Calculated properties

[r2SCAN+U+rVV10] K2TlMoCl8 [P2/m]: unsigned on-site spin magnetic moment (Mo, w/ SOC) = 2.10 μ_B
[r2SCAN+U] CaLaBiFeO6 [Pc]: unsigned on-site spin magnetic moment (Fe, w/ SOC) = 3.89 μ_B, total spin mag. moment incl. SO coupling = 4.05 μB per formula unit